Calculated properties

r²SCAN+rVV10 gives the reaction O-Mn(iPr-amd)* + NH3 → O-Mn(NH2)* + HiPr-amd (co-reactant's ligand exchange; following O-H* + Mn(iPr-amd)2 → O-Mn(iPr-amd)* + HiPr-amd; the grafted Mn is bonded to one O and one OH of the surface; iPr-amd = N,N'-diisopropylacetamidinato) on hydroxylated α-cristobalite SiO$_2$(101) with 4.9 single silanols per nm² (surface cell area 1.63 nm²) (remark: other bonds change too) a zero-point correction to the reaction energy (from the separated reactants to the separated products) of 0.20 eV.